Calculated properties

Calculations on the reaction H2* → 2 H* on Rh(111) precovered with 2.5 MeCp per nm² (1.57 nm² cell) with harmonic transition-state theory on rev-vdW-DF2 (remark: this method missed its lab check on clean surfaces' barriers; any barrier to entering the layer is left out; no saddle, as the path falls straight to the products) yield a log10 of the reaction probability per collision from the gas (300 °C, if the layer doesn't block it) of -1.2. With harmonic transition-state theory on RPBE//rev-vdW-DF2, we obtain for CH3CH(CH3)OH* → CH3C(CH3)OH* + H* on Mo(110) precovered with 10.7 O/nm² (1.12 nm² cell) (remark: the layer has a lower arrangement that the search missed; any barrier to entering the layer is left out; may be too fast, as any rise to the separated fragments isn't counted) a log10 of the reaction probability per collision from the gas (300 °C, if the layer doesn't block it) of -17.3. Calculations on H loss from Si2H6* to give SiH3SiH2* and H* on the Si-terminated (112) facet of tetragonal-phase MoSi2 already carrying 8.1 Cl adatoms per nm² (1.24 nm² cell) with harmonic transition-state theory on rev-vdW-DF2 (remark: this method missed its lab check on clean surfaces' barriers; the layer has a lower arrangement that the search missed; the saddle has no imaginary mode on a rigid slab; the surface itself rearranges; the layer rearranges into a higher form than its reference, and a lower one may exist; may include a further rebuilding of the surface) yield a log10 of the reaction probability per collision from the gas (300 °C, if the layer doesn't block it) of -8.1. Calculations on the reaction Ru(Me-amd)2(CO)2* → Ru(Me-amd)2(CO)* + CO* on Ru(10-15) precovered with 5.9 NH per nm² (1.69 nm² cell, Me-amd: N,N'-dimethylacetamidinate) with harmonic transition-state theory on rev-vdW-DF2 (remark: this method missed its lab check on clean surfaces' barriers; the layer rearranges into a higher form than its reference, and a lower one may exist; the search may have missed a lower arrangement of the layer; any barrier to entering the layer is left out; may be too fast, as any rise to the separated fragments isn't counted) yield a log10 of the reaction probability per collision from the gas (300 °C, if the layer doesn't block it) of 0.0. Calculations on bond cleavage in HCHO* to yield CH2* and O* on Ir(111) with an acetylacetonate adlayer of 3.1 ligands nm⁻² (1.61 nm² cell, acac: acetylacetonate) with harmonic transition-state theory on rev-vdW-DF2 (remark: this method missed its lab check on clean surfaces' barriers; the layer has a lower arrangement that the search missed; the barrier may be too high, as the path starts above the reactants' lowest state; the search may have missed a lower arrangement of the layer) yield a log10 of the reaction probability per collision from the gas (300 °C, if the layer doesn't block it) of -10.6. Calculations on the reaction H2* → 2 H* on Si-terminated C54-TiSi2(111) precovered with 10.3 Cl per nm² (1.36 nm² cell) with harmonic transition-state theory on rev-vdW-DF2 (remark: this method missed its lab check on clean surfaces' barriers; the layer has a lower arrangement that the search missed; the barrier may be far too high, as the path may not begin at the reactant's lowest pose; the surface itself rearranges; counts from the reactant's rearranged layer; the top may be too high, as its layer is in a higher form than the reactant's; may include a further rebuilding of the surface) yield a log10 of the reaction probability per collision from the gas (300 °C, if the layer doesn't block it) of -5.2.